{"compound": "conversion of adsorbed CH3CH2OH to adsorbed CH3CH2O plus adsorbed hydrogen on Ru(0001) covered beforehand by 2.9 TMM per nm²", "system": "1.02 nm² cell, tmm: trimethylenemethane", "method": "rev-vdW-DF2", "remark": "this method missed its lab check on clean surfaces' barriers", "activation barrier from the adsorbed reactant [eV]": 0.73, "reverse activation barrier from the separately adsorbed products [eV]": 1.16, "energy of the transition state relative to the gas-phase reactant [eV]": 0.41}
{"compound": "lone Hf ad-atom on Ir(100)", "method": "r2SCAN+rVV10", "distance to the nearest Ir atom (at the easiest hop's saddle) [Å]": 2.39, "height above the clean surface's outermost atom (at the easiest hop's saddle) [Å]": 1.94, "Bader charge (at the easiest hop's saddle) [e]": 1.43, "magnitude of its Hirshfeld spin moment (at the easiest hop's saddle) [μB]": 0.00}
{"compound": "Pt", "space_group": "Fm-3m", "system": "interstitial S, most stable site, S next to 4 Pt, S taken from S2 gas", "method": "r²SCAN", "remark": "not checked against measurements; run without spin, though r2SCAN would give the crystal moments; the small cell strains the interstitial, raising its energy", "solution energy (without zero-point energy) [eV]": 1.83, "solution energy (with zero-point energy) [eV]": 1.90}
{"compound": "MoSi2 (molybdenum disilicide)", "space_group": "P6222", "system": "C40, [01-10](0001) shear, all other σij = 0", "method": "r²SCAN", "remark": "treated as a metal, though r2SCAN gives it a small gap", "strain energy (at 21% shear strain) [meV/atom]": 264.0, "strain energy (at 22.3% shear strain) [meV/atom]": 294.3, "strain energy (at 24.5% shear strain) [meV/atom]": 342.9, "strain energy (at 28% shear strain) [meV/atom]": 407.2}
{"compound": "TaN (tantalum mononitride)", "space_group": "P-6m2", "system": "Bi dissolved, chemical-potential range limited by precipitation of the pure elements or by vacancies forming spontaneously, without other compounds as competing phases", "method": "r²SCAN", "remark": "this method missed its lab check; this route is in doubt", "equilibrium activation energy of diffusion by Ta vacancies, from its most stable site (Ta-rich) [eV]": 6.70, "equilibrium activation energy of diffusion by N vacancies, from its most stable site (Ta-rich) [eV]": 10.70, "equilibrium activation energy of diffusion by Ta vacancies, from its most stable site (N-rich) [eV]": 4.04, "equilibrium activation energy of diffusion by N vacancies, from its most stable site (N-rich) [eV]": 18.66}
{"compound": "wurtzite-type AlN with magnesium substituted on 16.7% and hafnium on 16.7% of the cation sites", "system": "(0001)-oriented film at -2% epitaxial strain, biaxial, one Al32Mg8Hf8N48 special quasirandom structure, uniform switching through the hexagonal layered (h-BN-type) phase", "method": "r2SCAN+rVV10", "remark": "this method missed its lab check; real films switch at far lower fields", "intrinsic coercive field from the path's steepest slope (forward) [MV/cm]": 32.9, "intrinsic coercive field from the path's steepest slope (backward) [MV/cm]": 32.4}
{"compound": "GaN (gallium(III) nitride)", "system": "defect pair of sulfur substituting for nitrogen and a vacancy on the gallium sublattice, charge +1, spin 3/2, about C3v symmetry, nucleus: Ga with 3 N at 1.92 to 1.93 Å and 1 S at 2.29 Å, 3.32 Å from the atom with the most spin, mean of 3 alike", "method": "r2SCAN on HSE06 geometries", "remark": "the ground state is unsure", "quadrupole coupling eQVzz/h of ⁶⁹Ga [MHz]": 30.6, "net spin on the atom (in its Voronoi cell) [electrons]": 0.008}
{"compound": "wurtzite beryllia", "system": "lanthanum substituting for beryllium, +1 charge state, 1 × 10²⁰ defects per cm³, excluding scattering by free carriers, isotropic average", "method": "HSE06 (partly with r2SCAN force constants) + T-matrix and Boltzmann transport", "remark": "the same calculation in r2SCAN missed its lab check on dopants that give free carriers; the defect's scattering is probably a little low", "lattice thermal conductivity at 300 K (free paths limited by boundaries to 20 nm) [W/(m K)]": 39.8, "lattice thermal conductivity at 300 K (free paths limited by boundaries to 100 nm) [W/(m K)]": 76.5, "lattice thermal conductivity at 300 K (free paths limited by boundaries to 1000 nm) [W/(m K)]": 104}
{"compound": "extra yttrium atom in sp² amorphous BN", "system": "q = +1, mean over supercells", "method": "DD-PBE0 on r2SCAN geometries", "remark": "not checked against measurements; the glass is a bond-switching model; may be too low, as a lower state was found; a lower path may be missing; the glass settles at the lowest site, which raises the barrier", "barrier to migrate 10 Å from its lowest site [eV]": 4.03}
{"compound": "slab model of the orthorhombic Pca21 HfO2 (001) surface (free-standing, 6 cation layers)", "system": "bulk polarization along c, both surfaces with 1 HF adsorbed apiece per 26 Å² cell, surface polarity assigned as cleaved", "method": "HSE06 on r2SCAN+rVV10 geometries", "remark": "not checked against measurements; the film left that phase as it relaxed, and what it became depends on the search; rough, as the bare film leaves this phase", "energy change from the bare film (per HF taken up, negative if favorable) [eV]": -2.245}
{"compound": "gas-phase ligand-exchange reaction Ta(CH3O)5 + AlCl3 → Ta(CH3O)4Cl + Al(CH3O)Cl2", "method": "ωB97M-V//ωB97X-D3(BJ)", "Eckart tunneling factor at the highest transition state (100 °C)": 1, "Eckart tunneling factor at the highest transition state (200 °C)": 1, "Eckart tunneling factor at the highest transition state (300 °C)": 1, "Eckart tunneling factor at the highest transition state (400 °C)": 1}
{"compound": "reaction Cu(dmap)2(a) → Cu(CH3N(CH3)CH2C(CH3)O)(dmap)(a) + H(a) on Al-terminated θ-CuAl2(001) predosed with 2.7 C2H5 per nm²", "system": "1.83 nm² cell, dmap: 1-dimethylamino-2-propoxide", "method": "r2SCAN+rVV10//rev-vdW-DF2", "remark": "the same calculation in rev-vdW-DF2 missed its lab check on clean surfaces' barriers; the clean surface was searched harder than the layer; further bonds break past the saddle", "energy of the transition state less that on the clean surface, both relative to the gas [eV]": 0.08}